Calculated properties

Within rev-vdW-DF2, Re_6 cluster on the clean m-HfO2(-111) surface (unreacted on the surface) (remark: the same calculation in r2SCAN+rVV10 missed its lab check; the flat form isn't level) is found to have an energy of the non-flat (heaped or upright) geometry referenced to the flat-lying geometry of -1.96 eV.
the reaction vtms* → Si(CH3)3* + CH2CH* on Al/Cu-terminated η2-CuAl(001) (axes b < c < a) (vtms: vinyltrimethylsilane, SiC5H12) was studied in rev-vdW-DF2 (remark: this method missed its lab check), where its Ea from the adsorbed reactant equals 1.68 eV and its transition-state energy relative to the gas-phase reactant equals 0.01 eV.